Computed values

Task: estimate the PET-OMAD-S (machine-learned potential) result for Na4BrCl3 (Pm-3m).
Answer: atomic volume 23 Å³ per atom

Q: What does DFT-PBEsol give for Cd4S3Se (Cm)?
A: The calculated bandgap energy is 0.9 eV.

Task: estimate the DFT-PBEsol result for rock-salt OSr (Fm-3m).
Answer: bulk elastic modulus 94 GPa
Experiment gives it a bulk modulus of 91.2 GPa (adiabatic).

Q: What does DFT-PBEsol give for rutile O2Rh (in the IrO2 lattice)?
A: The avg. NN distance rNN is 1.959 Å and the average Rh-site bond length (6 nearest neighbors) is 1.982 Å.